Simulation summary

the reaction RuCp2* → Ru(Cp)* + (Cp)* on Ru(10-15) precovered with 1.8 (Cp) per nm² (surface cell area 1.69 nm²) was studied in r2SCAN+rVV10//rev-vdW-DF2 (remark: the same calculation in rev-vdW-DF2 missed its lab check on clean surfaces' barriers; it binds differently on the clean surface), where its ΔE_TS relative to the clean surface (gas-phase reference for both) equals 1.01 eV. the reaction Rh(EtCp)(chd)* → Rh(cyclo[C(CHCH3)CHCHCHCH])(chd)* + H* on Rh(211) precovered with 7.9 O per nm² (1.78 nm² cell, chd: 1,3-cyclohexadiene) was studied in rev-vdW-DF2 (remark: this method missed its lab check on clean surfaces' barriers; the layer rearranges into a higher form than its reference, and a lower one may exist; it binds differently on the clean surface), where its ΔE_TS relative to the clean surface (gas-phase reference for both) equals 2.30 eV. Within r2SCAN+rVV10//rev-vdW-DF2, the reaction of adsorbed Ir(CH2CHCH2)3 with adsorbed O to give adsorbed Ir(CH2CHCH2)2(CH2CHCH) and adsorbed OH on Ir(111) pre-covered with 7.4 O atoms per nm² (surface cell area 1.61 nm²) (remark: the same calculation in rev-vdW-DF2 missed its lab check on clean surfaces' barriers; the barrier may be far too high, as the path may not begin at the reactant's lowest pose; it binds differently on the clean surface; the clean surface's cell may differ in width) is found to have a ΔE_TS relative to the clean surface (gas-phase reference for both) of 1.28 eV. Within optB88-vdW//rev-vdW-DF2, (CH3)3CNH2* dissociation into (CH3)3CNH* + H* on the Mo(110) surface at an acac coverage of 2.3 nm⁻² (1.75 nm² cell, acac: acetylacetonate) (remark: the same calculation in rev-vdW-DF2 missed its lab check on clean surfaces' barriers; the layer has a lower arrangement that the search missed; the barrier may be too high, as the path starts above the reactants' lowest state; the clean surface's cell may differ in width) is found to have a ΔE_TS relative to the clean surface (gas-phase reference for both) of 0.84 eV.